Simulation summary

| formula | case | theory | remark | ΔH_r at 298 K [eV] |
|---|---|---|---|---|
| W(s) growth from the gas-phase reactants W(CO)6 + 3 O2 with 6 CO2 as the gaseous by-product | - | ωB97M-V with measured sublimation enthalpies | this method missed its lab check | -15.07 |
| reaction Ru(hfac)2(CO)2(g) + Si2H6(g) → Ru(s) + 2 SiH3OC(CF3)(CHC(CF3)(O))(g) + 2 CO(g) | hfac: hexafluoroacetylacetonate | ωB97M(2) with measured sublimation enthalpies | the same calculation in ωB97M-V missed its lab check | 0.71 |
| reaction TiI4(g) + 4 SiH2Cl2(g) → TiSi2(s) + SiCl2(g) + SiI2(g) + 6 HCl(g) + 2 HI(g) | - | CCSD(T) with measured sublimation enthalpies and rev-vdW-DF2's formation energy of the solid | - | 8.18 |
| reaction Cu(hfac)(vtms)(g) + 8/3 NH3(g) → Cu(s) + vtms(g) + 3/2 C2H2(g) + 2 CO(g) + 4/3 N2(g) + 6 HF(g) | hfac: hexafluoroacetylacetonate, vtms: vinyltrimethylsilane, SiC5H12 | ωB97M-V with measured sublimation enthalpies | this method missed its lab check | 2.96 |
| reaction Rh(MeCp)(chd)(g) + 6 NH3(g) → Rh(s) + C6H6(g) + 6 HCN(g) + 21/2 H2(g) | chd: 1,3-cyclohexadiene | CCSD(T) with measured sublimation enthalpies | - | 9.84 |
| reaction 5 Mo((CH3)3CN)2(N(CH3)2)2(g) + 3/2 Si2Cl6(g) → Mo5Si3(s) + 10 CH3C(CH2)CH3(g) + 10 CH3NCH2(g) + 11/2 H2(g) + 5 N2(g) + 9 HCl(g) | - | ωB97M(2) with measured sublimation enthalpies and rev-vdW-DF2's formation energy of the solid | the same calculation in ωB97M-V missed its lab check | 16.23 |
| reaction Ru(EtCp)2(g) + Al(C2H5)3(g) → RuAl(s) + 7/2 CH3CCH(g) + 19/4 C2H4(g) | - | CCSD(T) with measured sublimation enthalpies and rev-vdW-DF2's formation energy of the solid | - | 7.70 |
| the reaction 3 MoO2Br2(g) + 8 HCOOH(g) → Mo(s) + 2 MoOBr3(g) + 8 CO2(g) + 4 H2(g) + 4 H2O(g) | - | ωB97M-V with measured sublimation enthalpies | this method missed its lab check | -2.55 |
| reaction Sc(Me-amd)Cp2(g) + 4 SiH2I2(g) → ScSi(s) + 3 SiI2(g) + 6 C2H2(g) + 2 HCN(g) + 13/2 H2(g) + 2 I(g) | Me-amd: N,N'-dimethylacetamidinate | ωB97M(2) with measured sublimation enthalpies and rev-vdW-DF2's formation energy of the solid | the same calculation in ωB97M-V missed its lab check | 24.86 |
| the reaction Ni(CH2CHCH2)Cp(g) + 5/2 SiH2Cl2(g) → NiSi2(s) + CpH(g) + 1/2 SiCl2(g) + 3/2 C2H2(g) + H2(g) + 4 HCl(g) | - | ωB97M(2) with measured sublimation enthalpies and rev-vdW-DF2's formation energy of the solid | the same calculation in ωB97M-V missed its lab check | 6.38 |